DFT results

HSE06 on r2SCAN geometries run on SiGe (space group F-43m) doped with C to 1.5×10²¹ cm⁻³ (6.25% substitution of Ge), ordered-alloy model without spin-orbit coupling, periodic arrangement of neutral dopant atoms, undoped bulk r2SCAN cell dimensions (remark: not checked against measurements; other states lie between the host-like edges) finished: theoretical bandgap from the top of the filled bands to the bottom of the empty bands in the doped cell, on the sampled k-mesh = 0.958 eV